interstitial H in amorphous In2O3 (in cells of 150 atoms), 150-atom sample no. 4 | DFT-HSE06 (remark: a learned potential made the glass; the activation energy is too high, to judge by measurements on In-Ga-Zn oxides) | long-range E_m from the lowest-energy site in the +1 charge state: 1.35 eV
InP (F-43m, cubic), ordered Cd-for-In substitution (1 per 8 In sites), neutral In7CdP8 supercell, space group F-43m | DFT-r2SCAN (remark: good to about 1 Å³) | volume change per Cd atom relative to the pure host: -1.4 Å3